DFT results

1. ordered InCl0.5Br0.5 (space group Amm2), atomically thin sheet, 3 layers: rev-vdW-DF2 (remark: doubtful) valence band maximum below the vacuum level 4.67 eV
2. (10-10) w-BN surface (space group P6_3mc), 11.0 Å film: DFT-PBEsol valence band maximum below the vacuum level 6.33 eV